LDA gives monoclinic In$_{3}$Ga$_{4}$AlAs$_{8}$ (space group Pm) (remark: doubtful: it includes the strain energy of another functional's geometry) a formation energy per atom of -0.26 eV per atom.